{"formula": "CaAu2", "sg": "Imma", "case": "averaged over orientations, single crystal with fully diffuse surfaces", "xc": "RPBE + a Boltzmann size-effect model", "remark": "not checked against measurements; its bulk resistivity comes from a calculation that missed its lab check", "electrical resistivity as a 5 nm thin film at 295 K [μΩ-cm]": 33.8, "electrical resistivity as a 10 nm thin film at 295 K [μΩ-cm]": 25.4, "electrical resistivity as a 20 nm thin film at 295 K [μΩ-cm]": 20.9, "electrical resistivity as a 50 nm thin film at 295 K [μΩ-cm]": 18.3}
{"formula": "amorphous Ga-Zn oxide (Ga:Zn = 2:1)", "case": "O atom (neighbours Ga at 1.87 Å (which has 4 O), Ga at 1.89 Å (4 O), Ga at 2.15 Å (5 O)), defect-free, quenched sample 5", "xc": "r2SCAN meta-GGA", "remark": "not checked against measurements; a learned potential made the glass", "initial-state O 1s core-level binding energy shift relative to the O average in the defect-free film [eV]": 0.01}
{"formula": "cyclic C(CH₃)(Si)CHCHCHCH adsorbed on the Si-terminated HfSi(210) surface (lattice parameters b < c < a)", "xc": "optB88-vdW//rev-vdW-DF2", "remark": "the same calculation in rev-vdW-DF2 missed its lab check; some starts fell apart, so it may be short-lived", "ΔE_form with CH₄, SiH₄ and H₂ gases as the energy reference [eV]": 5.79}
{"formula": "HfO2", "sg": "Pca21", "case": "Zr on Hf's site next to Zr on Hf's site, charge -1, spin 1/2, about C1 symmetry, nucleus: Zr with 7 O at 2.08 to 2.27 Å, part of the defect and with the most spin", "xc": "HSE06 hybrid DFT", "remark": "hardly checked against measurements for such a metal; much of the isotropic part may be the PAW potential's error; the isotropic part is numerically unsure by about 3 MHz; the electron may be partly the host's own; the orbital term is left out, and may be large; the isotropic part lacks core polarization", "⁹¹Zr hyperfine interaction tensor eigenvalue closest to zero [MHz]": 19.4, "A(⁹¹Zr) principal value (middle in magnitude) [MHz]": 51.3, "⁹¹Zr principal hyperfine coupling constant of largest magnitude [MHz]": 62.2}
{"formula": "wurtzite AlN", "sg": "P63mc", "case": "Be on Al's site next to Hf on Al's site, in its lowest form at each charge", "xc": "HSE06 hybrid DFT", "remark": "not checked against measurements", "formation energy change ΔE_form of the defect in charge state 0 for a -1.5% hydrostatic change in cell volume [meV]": 58, "formation energy change ΔE_form of the defect in charge state 0 for a +1.5% hydrostatic change in cell volume [meV]": -59, "formation energy at -2% (001) biaxial strain relative to the unstrained crystal, q = 0 [meV]": 245, "formation energy at +2% (001) biaxial strain relative to the unstrained crystal, q = 0 [meV]": -309, "formation energy at -1% strain under [100] uniaxial stress relative to the unstrained crystal, charge state 0, energetically most favourable orientation [meV]": 45, "formation energy at +1% strain under [100] uniaxial stress relative to the unstrained crystal, charge state 0, energetically most favourable orientation [meV]": -54}
{"formula": "bare CoSi2(111), ending in a Si-Co-Si trilayer", "case": "ordered monolayer of the carboxylic acid C19H38O2 (R-COOH → RCOO* + ½ H2, R = octadecyl), 4.1 × 10¹⁴ molecules/cm², 2 per cell", "xc": "rev-vdW-DF2", "remark": "this kind of calculation missed its lab check", "adlayer thickness from the outermost atom of the uncoated surface to that of the adsorbates, disregarding hydrogen [Å]": 18.8}
{"formula": "amorphous SiCN:H with a hydrogen content of 21 at.% (simulation cell Si₄₆N₃₂C₂₆H₂₈)", "case": "reaction Si-C + H2 → Si-H + H-C of one molecule with one Si-C bond, for one 2.09 Å Si–C bond selected for low transition-state energy, attacked Si coordinated by 2 N and 2 C, leaving C by 1 H and 3 Si, at 101°, 111° and 129° to the breaking bond", "xc": "PBE0-D3(BJ) on r²SCAN+rVV10 geometries", "remark": "barely checked against measurements; the glass is a bond-switching model; other bonds change too; this glass's gap and easiest reactions may be those of defects; probably about 0.2 eV too low, to judge by coupled cluster on molecules", "saddle-point energy (isolated molecule + pristine glass taken as zero) [eV]": 1.40, "E_act with respect to the molecule's most favorable state next to the bond [eV]": 0.74}
{"formula": "non-crystalline In–Ga–Zn oxide with [In]:[Ga]:[Zn] = 2:1:2", "case": "Zn atom (with a share of the trapped electrons; neighbours O at 2.10, 2.13, 2.15 and 2.27 Å; nearest metal Ga at 2.61 Å; 1.92 Å from the defect) at an O vacancy (charge 0; the missing O was bonded to 2 Ga and 1 Zn; nearest metals Ga at 1.3 Å, Zn at 1.9 Å, Ga at 2.7 Å, Zn at 2.8 Å and In at 3.4 Å)", "xc": "LAK ΔSCF on r²SCAN geometries", "remark": "not checked against measurements; a learned potential made the glass; includes a lasting rearrangement of the glass", "Zn 2p core-level shift (CLS) from the mean Zn binding energy in the pristine film [eV]": -0.12}
{"formula": "N₂O* on PF₃-precovered Ru(0001), 2.9 PF₃ nm⁻²", "case": "1.02 nm² of surface per periodic cell", "xc": "RPBE//rev-vdW-DF2", "remark": "the same calculation in rev-vdW-DF2 missed its lab check on clean surfaces", "adsorbate binding energy (negative = attractive) [eV]": 0.10}
{"formula": "reaction SiH₄* → SiH₃* + H* on Si-terminated IrSi(011) (axes b < a < c) precovered with 5.7 F per nm²", "case": "1.57 nm² of surface per periodic cell", "xc": "RPBE//rev-vdW-DF2", "remark": "the surface itself rearranges; an adsorbed state may be short-lived; the layer rearranges into a lower form than its reference; the layer has a lower arrangement that the search missed; the saddle has no imaginary mode on a rigid slab", "reverse barrier referenced to the products adsorbed separately [eV]": 0.91}
{"formula": "antiferroelectric PbZrO₃", "case": "Cr_Pb, Wyckoff site 4g, coordinated by 4 O atoms, average bond length 2.50 Å", "xc": "r²SCAN with HSE06 band edges", "remark": "a further charge may be stable; this method missed its lab check", "minimum stable charge state [e]": -2}
{"formula": "hydroxylated α-Al₂O₃(0001) slab carrying 15.3 bridging OH groups per square nanometre", "case": "reaction O-H* + SnCl4 → O-SnCl3* + HCl (first ligand exchange), calculated in a cell of 1.37 square nanometers", "xc": "r²SCAN+rVV10", "E_HOMO − E_vac of the slab before the reaction step [eV]": -5.57, "slab LUMO energy relative to vacuum before the reaction step [eV]": -0.60, "highest occupied orbital energy E_HOMO of the reacted slab (vacuum level at zero, any gaseous product desorbed) [eV]": -7.13, "E_LUMO of the reacted slab vs. vacuum (any gas-phase product removed) [eV]": -2.82}
{"formula": "SrF₂ surface with (111) orientation", "case": "reaction Sr(OCH3)2* → Sr vacancy + Sr(OCH3)2(g) at a top Sr atom (originally bonded to 7 F), simulation cell with a 1.29 nm² cross-section parallel to the surface", "xc": "rev-vdW-DF2//r²SCAN+rVV10", "remark": "not checked against measurements", "E_des(etch product) [eV]": 5.91}
{"formula": "interstitial-type H defect near the boundary of non-crystalline Y₂O₃ on non-crystalline SiO₂", "case": "3.8 Å inside a-Y₂O₃ from interface 1, coordinated by 1 O (q = +2) or 3 Y (q = -1)", "xc": "TASK", "remark": "one site in one model; a metastable level in HSE06; includes a wider rearrangement of the stack; the H stays a proton, with its electrons on the stack's own atoms; not converged with the cell's size; the same calculation in HSE06 missed its lab check", "defect level (+1/0) above E_V of a-Y₂O₃ [eV]": 3.84}
{"formula": "AlCl₂* + NiCl₂* → AlCl₃* + NiCl* on Ni₂Al₃(101̄1) (Al termination)", "xc": "r²SCAN+rVV10//rev-vdW-DF2", "remark": "this method puts whole depositions too far uphill", "reaction energy at infinite separation of the adsorbed species [eV]": -0.36}
{"formula": "the reaction Zr(CH3O)* → Zr* + CH3O* on Al-terminated D023-ZrAl3(110)", "xc": "harmonic transition-state theory on RPBE//rev-vdW-DF2", "log10(k_f/s⁻¹) at 200 °C": -5.3, "log10(k_f/s⁻¹) at 300 °C": -2.3, "log10(k_f/s⁻¹) at 400 °C": -0.2, "log10(k_rev/s⁻¹) at 300 °C, per site at unit coverages": 5.3}
{"formula": "(111) surface of nickel with one adatom", "case": "reaction Ni(CO)* + CO(g) → Ni(CO)2* at the added Ni atom (originally bonded to 3 Ni), simulation cell with a 1.30 nm² cross-section parallel to the surface", "xc": "RPBE//r²SCAN+rVV10", "remark": "not checked against measurements", "energy change on ligand uptake [eV]": -1.48}
{"formula": "one adsorbed Os atom at a B-type step (triangular, {111}-like step face) on Os(0001)", "xc": "transition-state theory on r²SCAN+rVV10", "remark": "this method missed its lab check on barriers", "rate constant k(25 °C) per path for hops along the step's lower edge [s⁻¹]": 2.2e-05, "rate constant k(100 °C) per path for hops along the step's lower edge [s⁻¹]": 0.048, "rate constant k(250 °C) per path for hops along the step's lower edge [s⁻¹]": 310, "rate constant k(400 °C) per path for hops along the step's lower edge [s⁻¹]": 40000}
{"formula": "the sublimation Al2(C17H32N3)2(OMe)2(Me)2(s) → Al2(C17H32N3)2(OMe)2(Me)2(g) (C17H32N3 has SMILES CCN(CC)C(=NC1CCCCC1)[N-]C1CCCCC1)", "case": "molecular crystal, space group C2/c, 2 formula units per primitive cell", "xc": "r²SCAN+rVV10//rev-vdW-DF2", "remark": "the same calculation in rev-vdW-DF2 missed its lab check on differences between like compounds", "sublimation energy at 0 K without ZPE [kJ mol⁻¹]": 219.6, "latent heat of sublimation at 298 K [kJ mol⁻¹]": 219.5}
{"formula": "diamond (space group Fd-3m) doped with 1.56 at.% substitutional germanium on carbon sites (2.8×10²¹ atoms/cm³)", "case": "periodically repeated neutral dopants, lattice constants fixed at the undoped r2SCAN values, no SOC", "xc": "r2SCAN meta-GGA", "remark": "not checked against measurements", "doping-induced shift of the lowest sublevel of the split valence band edge [eV]": -1.711, "share of the valence-band-edge spectral weight in the lowest split level [%]": 8, "shift caused by doping in the second lowest of the levels split from the top of the valence band [eV]": 0.208, "share of the valence-band-edge spectral weight in the second-lowest split level [%]": 89}
{"formula": "wurtzite AlN with Y on 16.7% of the cation sites, with the dopants confined to every second basal plane", "case": "stress-free, Al40Y8N48 cell, lowest unconstrained path found for polarization reversal in 48 formula units", "xc": "r²SCAN+rVV10", "volume per cation site at the transition state [Å3]": 23.36, "axial ratio c/a at the transition state": 1.602, "calculated bandgap (at the transition state) [eV]": 3.2}
{"formula": "ZrO₂(1̄11) (monoclinic), bare then modified, O ⟶ 2 Cl at 3.0 nm⁻²", "case": "recoil ejection of Zr from the surface, kick along the outward normal to the Zr atom, which has 4 Zr-O and 2 Zr-Cl bonds to the surface and lies 2.35 Å below the highest atom, 1.33 nm² cell at 0 K, one trajectory after a recoil of 20.5 eV, the departing fragment being the kicked atoms with any ligands that hung on them, less any that have broken away", "xc": "r²SCAN molecular dynamics", "remark": "may be off, as the trajectory didn't conserve energy well", "Δz_frag at t = 8.25 fs [Å]": 0.53, "Δz_frag at t = 17.34 fs [Å]": 1.07, "Δz_frag at t = 25.81 fs [Å]": 1.51, "Δz_frag at t = 37.09 fs [Å]": 2.02, "Δz_frag at t = 51.83 fs [Å]": 2.56, "Δz_frag at t = 69.99 fs [Å]": 3.03}
{"formula": "bare Si0.5Ge0.5(100), with buckled dimers (p(2×2))", "case": "surface Si atom (bonded to Si and 2 Ge, and to N of the adsorbate; 0.5 Å below the adsorbate-free surface's top heavy atom) beside intact adsorbed trisilylamine, coverage 0.82 per nm²", "xc": "r²SCAN+rVV10", "remark": "one random arrangement of the alloy; at best metastable, as a reacted form is lower", "bond length d(Si-Si) [Å]": 2.39, "minimum Si–Ge bond length [Å]": 2.44, "max. Si-Ge bond distance [Å]": 2.51, "Si(surface)-N(adsorbate) bond distance [Å]": 1.97}
{"formula": "O-site F in amorphous In-Ga mixed oxide ([In]:[Ga] = 1:5)", "case": "3-fold O site, pre-defect distances 1.84/1.87 Å to Ga and 2.09 Å to In", "xc": "DD-PBE0", "remark": "a learned potential made the glass; not checked against measurements; one site in one model; includes a lasting rearrangement of the glass", "O-vacancy filling reaction energy vs. ½F₂ (q_empty = 0, q_filled = +1, E_F at CBM, favorable below zero) [eV]": -4.23}
{"formula": "SiH[N(CH3)2]3 adsorbed on clean Al(111)", "case": "intact molecule, surface coverage 0.91 nm^-2", "xc": "vdW-DF2", "remark": "the same calculation in r2SCAN+rVV10 missed its lab check", "electronic adsorption energy ΔE_ads, exothermic negative [eV]": -0.61}
{"formula": "reaction Ir(cyclo[CCH2CH2CHCHCH2CH2CH])(MeCp)* → Ir(MeCp)* + cyclo[CCH2CH2CHCHCH2CH2CH]* on Ir(111) precovered with 3.7 N per nm²", "case": "1.61 nm² of surface per periodic cell", "xc": "optB88-vdW//rev-vdW-DF2", "remark": "the same calculation in rev-vdW-DF2 missed its lab check on clean surfaces' barriers; DFT didn't follow the whole path", "reverse barrier referenced to the products adsorbed separately [eV]": 2.13}
{"formula": "near-interface V_O–H complex for SiO₂ on Si₀.₅Ge₀.₅(001) pseudomorphically strained to Si", "case": "z = 0.3 Å into Si₀.₅Ge₀.₅, with z = 0 at interface 1", "xc": "HSE06 hybrid DFT", "remark": "one site in one model", "integrated spin density in charge state +1 [μB]": 0.00, "distance from the H atom to its nearest bonded neighbor, Si, in the +1 charge state [Å]": 1.672, "net atomic charge on the H atom from IAO population analysis, charge state +1 [e]": -0.16}
{"formula": "4H-SiC", "case": "B_Si-C_Si complex, lowest-energy configuration for each charge state", "xc": "HSE06 hybrid DFT", "remark": "not checked against measurements", "lowest principal value of the force dipole tensor at defect charge q = 0 (positive when it dilates the crystal) [eV]": -23.8, "median of the three elastic dipole tensor eigenvalues for the defect with charge 0 (positive when the crystal tends to expand) [eV]": -22.5, "highest principal component of the elastic dipole tensor, P_max (charge state 0, positive for expansion of the host) [eV]": -12.4}
{"formula": "amorphous Ga-Zn oxide (Ga:Zn = 5:1)", "case": "Ga atom (bonded to 5 O; 2.95 Å from the defect) at an O vacancy with one H 2.9 Å away (charge -1; as H on metal; the missing O was bonded to 3 Ga; the metals nearest to the vacant site are Ga at 1.5 Å, Ga at 1.6 Å, Ga at 2.1 Å, Ga at 3.1 Å and Ga at 3.5 Å)", "xc": "r2SCAN meta-GGA", "remark": "such values missed their lab check; a learned potential made the glass; metals trap two of the electrons; the sign means little, as η is near 1", "⁷¹Ga quadrupole coupling constant (C_Q) [MHz]": -7.3, "η (EFG)": 0.94}
{"formula": "Ca-Si co-doped h-BN-like GaN (16.7% Ca, 16.7% Si of cation sites), constrained to be planar", "case": "on a wurtzite-phase (0001) template at +2% epitaxial strain, single quasirandom Ga₃₂Ca₈Si₈N₄₈ supercell", "xc": "r²SCAN+rVV10", "remark": "not checked against measurements", "unit-cell parameter a [Å]": 3.298, "c lattice parameter [Å]": 4.867}
{"formula": "β-Si₃N₄(0001) slab with 6.0 NH₂ and 6.0 NH surface sites per nm²", "case": "reaction N-Zr(C5H5)(NH2)2* + NH3 → N-Zr(NH2)3* + CpH (co-reactant's ligand exchange; following N-H* + ZrCp(NMe2)3 → N-Zr(C5H5)(NMe2)2* + HNMe2 and then N-Zr(C5H5)(NMe2)2* + NH3 → N-Zr(C5H5)(NH2)(NMe2)* + HNMe2 and then N-Zr(C5H5)(NH2)(NMe2)* + NH3 → N-Zr(C5H5)(NH2)2* + HNMe2; the grafted Zr is bonded to one NH of the surface), calculated in a cell of 1.50 square nanometers", "xc": "rev-vdW-DF2//r²SCAN+rVV10", "remark": "r2SCAN+rVV10 missed its lab check on barriers; a higher saddle may lie on the way", "forward barrier from the adsorbed state [eV]": 1.94, "relative energy of the TS (separated reactants = 0) [eV]": 1.28, "ΔE‡_rev (adsorbed products → TS) [eV]": 0.46}
{"formula": "non-crystalline In–Ga–Zn oxide with [In]:[Ga]:[Zn] = 1:2:1", "case": "O atom (bonded to 1 In and 2 Ga at 1.82 to 2.20 Å), undefected host, quenched structure no. 6", "xc": "HSE06 on r²SCAN geometries", "remark": "such values missed their lab check; a learned potential made the glass", "C_Q(¹⁷O) [MHz]": 4.15}